| compound | space group | system | method | remark | N 1s binding energy shift with respect to the corresponding site in the pristine bulk [eV] | ΔEB(N 1s) relative to the perfect-crystal N site average [eV] |
|---|---|---|---|---|---|---|
| β-Si3N4 | P63/m | Si on N's site, charge -1, on the N site with 3 Si at 1.73 to 1.74 Å, atom: N with 3 Si at 1.69 to 1.77 Å, 2.8 Å from the defect | HSE06 ΔSCF on r²SCAN geometries | such values missed their lab check | -1.08 | -0.98 |